First-principles data

[r2SCAN] orthorhombic Nb-Pt-Au compound NbPtAu (space group #63): Bader partial charge averaged over Nb sites = 1.36 e, Bader partial charge averaged over Pt sites = -0.90 e, Bader partial charge averaged over Au sites = -0.46 e
[r2SCAN+U] NiC2O4 (space group P21/c): Bader partial charge averaged over Ni sites = 1.41 e, Bader partial charge averaged over C sites = 1.78 e, Bader partial charge averaged over O sites = -1.24 e